Within DFT (r2SCAN), ordered Mg0.5Zn0.5Ga2O4 (Amm2) (on the lattice of MgZnAl4O8) is found to have an onset of strong absorption (10 per μm) of 5.606 eV, a reflectance at 589 nm of 10.17 %, a refractive index at 589 nm of 1.936, an extinction coefficient at 589 nm of 0.000, a refractive index at 193 nm of 2.223 and an extinction coefficient at 193 nm of 0.243. Experiment gives unstrained Mg0.5Zn0.5Ga2O4 (alloy, spinel, Fd-3m) a refractive index of 1.935 (single crystal, at 800 nm, ellipsometry).
Within HSEsol, Ca5B3O9F (Cm) (+2.25% shear strain between [100] and [010]) is found to have an onset of strong absorption (10 per μm) of 7.741 eV, a reflectance at 589 nm of 5.994 %, a refractive index at 589 nm of 1.648, an extinction coefficient at 589 nm of 0.000, a refractive index at 193 nm of 1.879 and an extinction coefficient at 193 nm of 0.003.
Within DFT (r2SCAN), Li8SnGeO8 (Amm2) (+4.5% shear strain between [010] and [001]) is found to have an onset of strong absorption (10 per μm) of 4.598 eV, a reflectance at 589 nm of 7.724 %, a refractive index at 589 nm of 1.770, an extinction coefficient at 589 nm of 0.000, a refractive index at 193 nm of 1.903 and an extinction coefficient at 193 nm of 0.319.
ordered In0.8Al0.2P0.8Sb0.2 (Imm2) was studied in DFT (r2SCAN), where its onset of strong absorption (10 per μm) equals 2.296 eV, its reflectance at 589 nm equals 32.63 %, its refractive index at 589 nm equals 3.629, its refractive index at 193 nm equals 1.257 and its extinction coefficient at 193 nm equals 2.486.